## tetragonal LaOF in P4/nmm, (101) face
r2SCAN results
valence band maximum below the vacuum level: 5.8 eV